Calculated properties

chalcopyrite ZnGeSb$_2$, valence-band holes by r2SCAN + spin-orbit coupling (remark: The undoped crystal's own electrons and holes change the coefficient by 10 μV/K or more up to 10¹⁸ per cm³ at 300 K, up to 10¹⁹ at 600 K and up to 10²⁰ at 900 K, and the second set's often at heavier doping and lower temperature too. Those values, of which some even have their sign reversed, hang on the gap, and on giving electrons and holes the same relaxation time. r2SCAN usually makes a gap too narrow. HSE06 gives these bands a gap of 0.47 eV) -> Seebeck coefficient at 900 K (doping 1e+18 per cm³) -92 μV/K, Seebeck coefficient at 900 K (doping 1e+19 per cm³) -26 μV/K, Seebeck coefficient at 900 K (doping 1e+20 per cm³) 154 μV/K
ZrTeO$_5$ (No. 15), valence-band holes by r2SCAN + spin-orbit coupling -> Seebeck coefficient at 900 K (doping 1e+18 per cm³) 756 μV/K, Seebeck coefficient at 900 K (doping 1e+19 per cm³) 558 μV/K, Seebeck coefficient at 900 K (doping 1e+20 per cm³) 361 μV/K, Seebeck coefficient at 900 K (doping 1e+21 per cm³) 180 μV/K
o-hafnium dioxide (No. 29), electrons in the conduction band by r2SCAN + spin-orbit coupling -> Seebeck coefficient at 900 K (doping 1e+18 per cm³) -827 μV/K, Seebeck coefficient at 900 K (doping 1e+19 per cm³) -629 μV/K, Seebeck coefficient at 900 K (doping 1e+20 per cm³) -431 μV/K, Seebeck coefficient at 900 K (doping 1e+21 per cm³) -238 μV/K
TlTmSe2 (R-3m), holes by r2SCAN + spin-orbit coupling -> Seebeck coefficient at 900 K (doping 1e+18 per cm³) 489 μV/K, Seebeck coefficient at 900 K (doping 1e+19 per cm³) 296 μV/K, Seebeck coefficient at 900 K (doping 1e+20 per cm³) 128 μV/K
Sr2Bi (I4/mmm), electrons by r2SCAN + spin-orbit coupling (remark: The undoped crystal's own electrons and holes change the coefficient by 10 μV/K or more up to 10²⁰ per cm³ at 300 K, up to 10²¹ at 600 K and up to 10²¹ at 900 K, and the second set's often at heavier doping and lower temperature too. Those values, of which some even have their sign reversed, hang on the overlap, and on giving electrons and holes the same relaxation time. r2SCAN can close a real gap. HSE06 gives these bands no gap) -> Seebeck coefficient at 900 K (doping 1e+18 per cm³) -12 μV/K, Seebeck coefficient at 900 K (doping 1e+19 per cm³) -13 μV/K, Seebeck coefficient at 900 K (doping 1e+20 per cm³) -18 μV/K, Seebeck coefficient at 900 K (doping 1e+21 per cm³) -58 μV/K
Sr$_2$Cu$_2$S$_3$ (No. 12), valence-band holes by r2SCAN + spin-orbit coupling (remark: The undoped crystal's own electrons and holes change the coefficient by 10 μV/K or more up to 10¹⁸ per cm³ at 900 K, and the second set's often at heavier doping and lower temperature too. Those values hang on the gap, and on giving electrons and holes the same relaxation time. r2SCAN usually makes a gap too narrow. HSE06 gives these bands a gap of 1.84 eV) -> Seebeck coefficient at 900 K (doping 1e+18 per cm³) 403 μV/K, Seebeck coefficient at 900 K (doping 1e+19 per cm³) 558 μV/K, Seebeck coefficient at 900 K (doping 1e+20 per cm³) 367 μV/K, Seebeck coefficient at 900 K (doping 1e+21 per cm³) 177 μV/K
Bi$_2$O$_2$(SO$_3$) (No. 1), electrons in the conduction band by HSE06 + spin-orbit coupling -> Seebeck coefficient at 900 K (doping 1e+18 per cm³) -633 μV/K, Seebeck coefficient at 900 K (doping 1e+19 per cm³) -436 μV/K, Seebeck coefficient at 900 K (doping 1e+20 per cm³) -246 μV/K, Seebeck coefficient at 900 K (doping 1e+21 per cm³) -101 μV/K
GaAl$_3$As$_4$ (No. 215), electrons in the conduction band by r2SCAN + spin-orbit coupling -> Seebeck coefficient at 900 K (doping 1e+18 per cm³) -504 μV/K, Seebeck coefficient at 900 K (doping 1e+19 per cm³) -319 μV/K, Seebeck coefficient at 900 K (doping 1e+20 per cm³) -192 μV/K